[TASK] V_C near the interface of SiO2 on the 4H polytype of SiC, (1-100) face, in 4H-SiC, 1.2 Å from interface 2, site coordinated by 4 Si (remark: one site in one model; a metastable level in HSE06; not converged with the cell's size; the same calculation in HSE06 missed its lab check): +2/+1 CTL referenced to the 4H-SiC VBM = 1.58 eV